DFT results

r2SCAN-D4//PBE0-D3(BJ) predicts that the gas-phase reaction Ga(CH2Ph)Cl2 → GaCl2 + CH2Ph (remark: not checked against measurements) has a bond-breaking enthalpy at 298 K of 232.0 kJ mol⁻¹.
HSE06 predicts that a missing aluminum atom in wurtzite AlN in P63mc, hexagonal (most stable geometry for each charge state) (remark: not checked against measurements) has a lowest eigenvalue of the elastic dipole tensor in charge state -1, with the Fermi level at the VBM (positive for lattice expansion) of -2.7 eV, a second-largest principal value of the elastic dipole tensor Pij at q = -1 with the Fermi level at the valence band edge (positive sign for expansion) of 8.5 eV and a largest elastic dipole eigenvalue at charge -1, Fermi energy at the valence-band maximum (positive if the lattice expands) of 11.9 eV.
LAK on r2SCAN geometries gives an O atom (bonded to 1 In and 3 Zn at 1.96 to 2.23 Å) in amorphous In-Ga-Zn oxide (In:Ga:Zn = 1:1:2) (defect-free, quenched sample 1) (remark: such values missed their lab check; a learned potential made the glass) a ¹⁷O quadrupolar coupling constant C_Q of -2.41 MHz.
rev-vdW-DF2 predicts that one cesium atom on an unsupported 1H-TaS2 monolayer with a pair of sulfur vacancies stacked directly above one another in the two faces (remark: not checked against measurements) has a barrier to cross the sheet from its landing position of 5.18 eV.
RPA@PBEsol//r2SCAN+rVV10 predicts that SiMe3(NMe2) adsorbed on fluorinated monoclinic HfO2(001), with 7.6 bridging F per nm² (molecular adsorption, coverage 0.95 nm⁻²) (remark: not checked against measurements; one of several forms of this termination; the surface is metastable, as it has a lower form) has an adsorption energy E_ads (negative = exothermic) of -1.14 eV.
optB88-vdW//r2SCAN+rVV10 predicts that tricarbonyl(trimethylenemethane)ruthenium adsorbed on a full inhibitor layer of aniline (bound by aniline → C6H6N* + ½ H2; 2.0 per nm²) on bare W(110) (1.48 nm² cell) (remark: not checked against measurements; the adsorbed molecule has taken so much charge that it has all but reacted) has an adsorption energy for molecular (undissociated) adsorption, negative if favourable of -4.31 eV.
HSE06-D3(BJ) on r2SCAN+rVV10 geometries predicts that one HF molecule on free-standing monolayer h-BN with a ten-atom hole (two fused rings) whose 8 rim atoms each carry one H (the relaxed defect's two sides differ, and one is called the upper) (remark: r2SCAN+rVV10 missed its lab check on the few such cases measured) has an adsorption energy (in its physisorption well on the upper side, negative if bound) of -0.250 eV.
r2SCAN predicts that wurtzite GaN alloyed with Sc at 50% of the cation sites (film orientation (0001), 0% biaxial strain, Ga24Sc24N48 simulation cell, one quasi-random structure) (remark: not checked against measurements) has an open-circuit longitudinal sound velocity along the c axis of 6.62 km/s.
RPBE//rev-vdW-DF2 predicts that the surface reaction AlH(ads) → Al(ads) + H(ads) on Mo(110) has a barrier height from the adsorbed reactant to the transition state of 0.13 eV.
TASK on r2SCAN+rVV10 geometries gives a shorted capacitor of polar (Pca21) Hf0.5Zr0.5O2 (001) between Mo(110) electrodes (8 cation planes thick, ordered alloy, bcc Mo strained to fit the film, abrupt single-domain model, polarization counted from cubic fluorite, with 1/2 F added for each outermost cation at its top interface, polarized away from the top interface) (remark: the same calculation in HSE06 missed its lab check) an electron injection barrier at the electrode from which the polarization points away of 1.71 eV, a φBn at the interface where P points from the film into the electrode of 1.83 eV, an EF − EV at the interface that the polarisation points away from of 3.62 eV and a hole Schottky barrier height with polarization pointing toward the interface of 3.50 eV.
ωB97M-V/SMD//B3LYP-D4 predicts that the aqueous oxidation of the Si-H bond of SiH2F-H by H2O2 (3 further explicit waters, etchant at 1 mol/L, multistep oxidation) (remark: this method missed its lab check) has an electronic part (gas phase) of the Gibbs activation barrier at 25 °C of 74.7 kJ mol⁻¹, a continuum solvation contribution to the Gibbs energy of activation at 25 °C of -19.1 kJ mol⁻¹, a vibrational zero-point term in the activation Gibbs energy at T = 25 °C of 1.3 kJ mol⁻¹, a thermal enthalpy term in the activation free energy at 25 °C of -1.1 kJ mol⁻¹ and a ΔG‡ − ΔH‡ at 25 °C (entropic term, −TΔS‡) of 45.4 kJ mol⁻¹.
r2SCAN predicts that Te-alloyed polar Pca2₁ HfO2 with Te on 6.25% of cation sites (fully relaxed, one Hf30Te2O64 SQS, uniform switching through the tetragonal P4_2/nmc structure) (remark: the same calculation in r2SCAN+rVV10 missed its lab check; the tetragonal structure is distorted; real films switch at far lower fields) has an intrinsic switching field from the maximum slope of the energy path, forward of 22.2 MV/cm and a theoretical intrinsic coercivity from the steepest slope of the polarization-reversal path, backward of 22.5 MV/cm.